Simulation summary

According to DFT (LDA), HfZrNb2O8 (P-4m2) (remark: doubtful) has a density of states within about 0.4 eV of the Fermi energy of 0.510 states/eV per atom.
According to LDA (VWN), MnIrSi (Pnma) has a density of states within about 0.4 eV of the Fermi energy of 0.625 states/eV per atom, a spin polarisation in the vicinity of the Fermi level of -18.54 % and a largest on-site spin moment of 3.101 Bohr magnetons. When it is measured, the ordered moment is 3.8 μB (for Mn, non-collinear cycloidal magnetic structure, neutron scattering).
At the DFT-PBEsol level, titanium aluminum carbide 312 MAX phase ((0001)-plane biaxial strain: -3%, cell clamped out of plane) (remark: doubtful: the average over energy may be far from the value at the Fermi level itself, and can even change the other way) shows a density of states within about 0.4 eV of the Fermi energy of 0.334 states/eV per atom.
According to DFT (LDA), Ti3Pt2CuAl6 (Imm2) (+3% biaxial strain in the (010) plane, other dimensions held) has a density of states within about 0.4 eV of the Fermi energy of 0.557 states/eV per atom, a strain-induced change in total energy of 25.26 meV per atom and a mean in-plane normal stress in the tension-positive convention of 8.701 GPa.
According to DFT (LDA), InAl4PN6 (P3m1) has a density of states within about 0.4 eV of the Fermi energy of 0.080 states/eV per atom.
According to PBE+D3(BJ), AlBN2 (P3m1) (1.5 GPa) (remark: doubtful) has a density of states within about 0.4 eV of the Fermi energy of 0.249 states/eV per atom.
According to DFT-PBE, Ti4CP2 (P-62m) has a density of states within about 0.4 eV of the Fermi energy of 0.649 states/eV per atom.
At the DFT-PBEsol level, HfZr2CN2 (C2) shows a density of states within about 0.4 eV of the Fermi energy of 0.276 states/eV per atom.